Simulation summary

With r2SCAN meta-GGA, we obtain for Cu2MgSiSeS3 (Pmn21, No. 31) an average volume per atom of 19 Å³ per atom.